Computed values

Calculations on In<sub>2</sub>TeS<sub>4</sub> (I4/m) with SCAN yield a conduction-band effective mass of 0.31 m0. Calculations on SrLi<sub>4</sub>As<sub>2</sub> (R-3m) with r2SCAN meta-GGA yield a conduction-band effective mass of 0.41 m0. With r2SCAN meta-GGA, we obtain for InAgMgSeS<sub>2</sub> (Cm) a conduction-band effective mass of 0.18 m0. Calculations on CdAt<sub>2</sub> (R-3m) with DFT (PBEsol) yield a conduction-band effective mass of 0.12 m0. With r2SCAN+D3(BJ), we obtain for SbTeBr (P3m1) a conduction-band effective mass of 0.19 m0. With SCAN+rVV10, we obtain for monoclinic SnZnTl2S4 (C2) (remark: doubtful) a conduction-band effective mass of 0.60 m0. Calculations on IrLu<sub>6</sub>O<sub>12</sub> (R-3) with DFT (PBEsol) (remark: doubtful) yield a conduction-band effective mass of 1.41 m0. With N12, we obtain for Sn<sub>3</sub>Sr<sub>2</sub>O<sub>8</sub> (C2/m) a conduction-band effective mass of 0.38 m0. Calculations on CdPb<sub>5</sub>S<sub>6</sub> (P-3m1) with r2SCAN meta-GGA yield a conduction-band effective mass of 0.27 m0. Calculations on FrLiZnPo2 (I-4m2) with DFT (PBEsol) yield a conduction-band effective mass of 0.06 m0. Calculations on Li2Al2SeTe3 (C2) with HSE06 hybrid DFT yield a conduction-band effective mass of 0.35 m0. Calculations on AgNaC<sub>2</sub> (P4/mmm) with MS2 yield a conduction-band effective mass of 0.37 m0.